| Formula | System | Functional | Remark | Reacting Ru-O distance at the transition state [Å] | Reacting Ru-C distance at the transition state [Å] |
|---|---|---|---|---|---|
| OH-terminated amorphous SiO<sub>2</sub> (4.1 OH nm⁻²) | reaction Ru(tmm)(CO)3 → Ru(tmm)(CO)2* + CO (Ru(tmm)(CO)3 = tricarbonyl(trimethylenemethane)ruthenium) at a full inhibitor layer of trimethoxy(propyl)silane (bound by Si(nPr)(OMe)3 + H* → SiC5H13O2* + CH4O; 2.8 per nm²), less one molecule per cell,, 1.45 nm² supercell | r2SCAN+rVV10 | an unconfirmed saddle; one patch of a glass that a learned potential made; the slab has a lower form | 2.68 | 2.85 |